Simulation summary

Task: estimate the PET-OMat-S (machine-learned potential) result for 2H-CSi [P6₃mc].
Answer: relative energy E_rel (reference: Cm structure) -262.9 meV/atom

Q: What does PET-OMAD-S (machine-learned potential) give for zincblende GeSi [F4̄3m]?
A: The relative energy E_rel (reference: Cm structure) is -3.56 meV/atom.